1. amorphous Ga-Zn oxide (Ga:Zn = 2:1), Ga atom (bonded to 4 O; 3.73 Å from the defect) at an O vacancy holding two H (charge 0; as two H on metals; the missing O was bonded to 2 Ga and 2 Zn; nearest metals Ga at 2.2 Å, Ga at 2.4 Å, Zn at 2.5 Å, Zn at 2.6 Å and Ga at 3.6 Å): LAK on r2SCAN geometries (remark: such values missed their lab check; a learned potential made the glass; the sign means little, as η is near 1) gallium-71 quadrupolar coupling C_Q 18.4 MHz
2. CuAl₂ [I4/mcm], randomly distributed Co_Cu substitutional defects, 11.9 defects per 100 lattice sites, i.e. 36% of the Cu sublattice, static lattice, directionally averaged: PBEsol + Kubo-Greenwood residual electrical resistivity 21.6 μΩ·cm, concentration-normalised residual resistivity of the defects 1.8 μΩ cm per % of sites
3. amorphous oxide of Ga and Zn in the atomic ratio 1:5, Ga atom (neighbours O at 1.83, 1.84 and 1.86 Å; H at 1.60 Å; nearest metal Zn at 2.89 Å; 1.6 Å from the defect) at an O vacancy holding one H (charge +1; as H on metal; the missing O was bonded to 1 Ga and 3 Zn; nearest metals Ga at 1.8 Å, Zn at 2.0 Å, Zn at 2.5 Å, Zn at 2.7 Å and Ga at 3.2 Å): DFT-r2SCAN (remark: not checked against measurements; a learned potential made the glass; without the cell's charged background, about 0.2 eV higher per unit of positive charge; with the core hole its sign may differ) initial-state ΔBE(Ga 1s) vs. the Ga mean in the defect-free film 0.56 eV, initial-state gallium 1s core-electron binding energy minus that of the same atom without the defect 0.33 eV
4. baddeleyite (ZrO₂), Ti_Zr–C_O center, lowest formation energy configuration for each q: DFT-HSE06 (remark: its two charges lie on unlike sites or axes; not checked against measurements) E(2+/2-) - E_VBM 3.24 eV, linear pressure coefficient of ε(+2/-2) − E_VBM 8 meV/GPa, rate of change with pressure of E_C − E_T for the (+2/-2) level -11 meV/GPa
5. CH3OH adsorbed on Rh(100): optB88-vdW//rev-vdW-DF2 (remark: the same calculation in rev-vdW-DF2 missed its lab check on binding energies) adsorption free energy in the harmonic approximation at 200 °C and 10 Pa 0.44 eV, adsorption free energy in the harmonic approximation at 300 °C and 10 Pa 0.67 eV, adsorption free energy in the harmonic approximation at 400 °C and 10 Pa 0.89 eV
6. α-cristobalite SiO2(101) with 4.9 single silanols per nm², reaction O-Al(acac)2* + H2O + H2O → O-Al(OH)(acac)* + Hacac + H2O (co-reactant's ligand exchange; following O-H* + Al(acac)3 → O-Al(acac)2* + Hacac; the grafted Al is bonded to one O of the surface), 1.63 nm² cell: r2SCAN+rVV10 zero-point correction to the co-adsorption energy of both molecules before reaction 0.21 eV, ZPE contribution to ΔE_rxn (separated products relative to separated reactants) 0.09 eV
7. the reaction Ir(CH2CHCH2)* → Ir(CH2CHCH)* + H* on Ir(100): r2SCAN+rVV10//rev-vdW-DF2 (remark: this method puts whole depositions too far uphill) reaction energy relative to isolated adsorbed species, without coadsorbate interactions -0.39 eV
8. amorphous InGaZnO4 with 6.9 OH per nm², reaction O-H* + ZnMe2 → O-ZnMe* + CH4 (first ligand exchange), 1.16 nm² cell: HSE06-D3(BJ)//r2SCAN+rVV10 (remark: not checked against measurements; one patch of a glass that a learned potential made) pre-reaction adsorption energy (negative = energetically favorable) -0.97 eV, energy of the separated products relative to the separated reactants -1.24 eV, overall reaction energy at the most favourable site found (isolated reactants → isolated products) -1.44 eV, reaction energy ΔE_r before product desorption, referenced to the separated reactants -1.49 eV, desorption energy E_des of the gaseous product 0.25 eV
9. free-standing 2H-WSe₂ monolayer with P at the W site: rev-vdW-DF2 (remark: such values missed their lab check) E(1-/2-) - E_VBM 2.16 eV, E_CBM - E(1-/2-) -0.56 eV, (-1/-2) transition level referenced to vacuum -3.16 eV
10. wurtzite CdSe (P6₃mc) in which 2.78% of the Cd sites hold Al, a dopant density of 4.9×10²⁰ cm⁻³, without spin-orbit coupling, r2SCAN+rVV10 cell size and shape kept as before doping, periodically spaced neutral dopants: TASK on r2SCAN geometries (remark: not checked against measurements) scattering potential of the dopant for conduction electrons (product of cell volume and r.m.s. matrix element, wave vector change 0.45 Å⁻¹, 0.98 eV from the band edge) 67 eV Å³
11. tetragonal (P42/nmc) ZrO2 with Sr on 6.25% of the cation sites and Nb on 12.5% of the cation sites, stress-free, one quasi-random Zr26Nb4Sr2O64 cell: DFT-PBEsol (remark: the same calculation in r2SCAN+rVV10 missed its lab check; the tetragonal cell is distorted, and is tetragonal only on average) energy above the polar orthorhombic phase (Pca2_1) 5.9 meV per formula unit
12. Si₀.₅Ge₀.₅(100) with Si–OH and Ge–H on every dimer, alternating between the two sides of the row, etch step (*Ge)2(*GeH)Si(OH) + HF(g) + H2O(g) → (*Ge)2SiF(OH) + *GeH2 + H2O(g) (HF breaking the Si-Ge dimer bond, with H2O as the proton's relay), reacting Si: initial d(Si-O) = 1.66 Å, d(Si-Ge) = 2.39, 2.39, 2.46 Å, 2.46 Å bond broken, 1.22 nm² supercell: transition-state theory on HSE06-D3(BJ)//r2SCAN+rVV10 with a ωB97M-V cluster correction (remark: r2SCAN+rVV10 missed its lab check on barriers; one random arrangement of the alloy) log₁₀ of the surface reaction rate constant k (s⁻¹) from the adsorbed state at 25 °C -5.5, log₁₀ of the surface reaction rate constant k (s⁻¹) from the adsorbed state at 250 °C 1.3, log₁₀ of the surface reaction rate constant k (s⁻¹) from the adsorbed state at 600 °C 4.7
13. diamond-cubic Ge [Fd-3m], Crᵢ, at the measured lattice, charge +1, spin 5/2, about Td symmetry, nucleus: Ge with 4 Ge at 2.43 to 2.51 Å and 1 Cr at 2.58 Å, 2.58 Å from the atom with the most spin, mean of 4 alike: DD-PBE0 on HSE06 geometries (remark: the isotropic part lacks core polarization) a_iso(⁷³Ge) 2.71 MHz, b(⁷³Ge) (hyperfine tensor with A∥ = a + 2b) 0.36 MHz
14. 4H-SiC, P_Si–Cl_C center, 4H polytype, charge +1, spin 1/2, on the hexagonal site of C and the hexagonal site of Si, about Cs symmetry, nucleus: Cl with 3 Si at 2.20 to 2.46 Å, part of the defect, 2.46 Å from the atom with the most spin: PBEsol on HSE06 geometries ³⁵Cl quadrupole coupling constant 21.2 MHz, Voronoi spin population of the atom 0.023 electrons
15. zinc-blende GaP [F-43m], Ta_Ga, spin magnetic moments of 2 and 1 μB in charge states 0 and -1, respectively: DD-r2SCAN (remark: the spin is unsure) ΔQ (0/-1) 0.95 amu^½ Å, largest single-atom relaxation between charge states 0 and -1 0.05 Å
16. TiSi [Pnma], P trapped at a vacancy of Ti, P next to 2 Si and 6 Ti, one Si atom moved from its own site to a site of Ti, including the vacancy's formation, P taken from P2 gas, removed Ti referred to the pure element: PBEsol on rescaled r2SCAN geometries (remark: not checked against measurements) energy of solution ΔE_sol (ZPE not included) 2.02 eV, zero-point-corrected dissolution energy (zero-point term from r²SCAN) 2.05 eV
17. DMATMS/Au(111) adsorption system with a bare substrate surface, undissociated, 0.86 molecules/nm²: r2SCAN+rVV10 (remark: this method missed its lab check; the real surface's reconstruction is left out) E_ad (negative values indicate attraction to the surface) -1.00 eV
18. t-phase ZrO₂ (space group P42/nmc) with 6.25 cation% Ge and 6.25 cation% Sn, 0 GPa, Zr₂₈Ge₂Sn₂O₆₄ quasirandom supercell, single configuration: r2SCAN+rVV10 (remark: this method missed its lab check; the cell is held, and may deform if free; functionals disagree widely) ε_r^S (static, mean) 44.2, lowest eigenvalue of the clamped static dielectric tensor 17.8, middle principal static relative permittivity at fixed strain 56.0, largest principal static dielectric constant at fixed strain 58.7
19. tetragonal (P42/nmc) HfO2 with La on 6.25% of the cation sites and compensating vacancies on 1.56% of the O sites, clamped to the polar phase's (111) plane at +1% biaxial strain, in its own lowest orientation, one quasi-random Hf30La2O63 cell: DFT-PBEsol (remark: the same calculation in r2SCAN+rVV10 missed its lab check; the tetragonal cell is distorted, and is tetragonal only on average) energy relative to the polar orthorhombic Pca2_1 film 20.3 meV per formula unit
20. bare β-Si3N4(0001), surface Si atom (bonded to 3 N, and to N of the adsorbate; 0.2 Å below the adsorbate-free surface's top heavy atom; Si-N 1.73 to 1.76 Å, Si-adsorbate N 1.85 Å) beside intact adsorbed Ta(NMe2)5, coverage 0.67 per nm²: HSE06 ΔSCF on r2SCAN+rVV10 geometries (remark: its lab check passed, but had no case like this; the surface is metastable, as it has a lower form; at best metastable, as a reacted form is lower) Si 2p3/2 core ionization energy (relative to the vacuum level of the surface with no adsorbate, calibrated using one experimental peak) 107.45 eV, Si 2p3/2 chemical shift referenced to the substrate's own Si 2p3/2 line 0.63 eV
21. polar o-HfO₂ co-doped on the cation sublattice with Ca (3.12%) and W (3.12%), 0 GPa, Hf₃₀CaWO₆₄ quasirandom supercell, single configuration: HSE06 on r2SCAN+rVV10 geometries (remark: not checked against measurements) computed band gap E_g (counting any defect levels) 3.82 eV
22. LaF3(0001), top La atom (originally bonded to 9 F) carrying 3 SCH3 (the surface has 3 F fewer), 1.33 nm² cell: r2SCAN+rVV10 q_Bader(La) 2.25 e, combined Bader charge of the ligands -1.95 e, outward displacement of the La atom 0.00 Å, shortest La–surface bond length 2.44 Å, number of bonds still linking the La atom to the surface 7
23. pristine Pt(111), ordered monolayer of the carboxylic acid C13H23F3O2 (R-COOH → RCOO* + ½ H2, R = 12,12,12-trifluorododecyl), coverage 4.28 molecules nm⁻², 2 per surface cell: optB88-vdW on rev-vdW-DF2 geometries (remark: this kind of calculation missed its lab check; such changes were mostly too negative; noisy by about 0.05 eV) ΔΦ -0.57 eV
24. solid Zr(C15H27N2)(C7H7) (C15H27N2 has SMILES CC(C)(C)c1nc(C(C)(C)C)c(C(C)(C)C)[n-]1, C7H7 has SMILES C1=CC=C[CH-]C=C1), crystal of discrete molecules packed in P21/c, 4 f.u. in the primitive cell: r2SCAN-D4//rev-vdW-DF2 (remark: the same calculation in rev-vdW-DF2 missed its lab check on differences between like compounds) static-lattice sublimation energy 108.2 kJ mol⁻¹, Δ_subH at 298 K (approximated by static Δ_subE − 2RT) 103.3 kJ mol⁻¹, D4 dispersion correction to the static sublimation energy 76.0 kJ mol⁻¹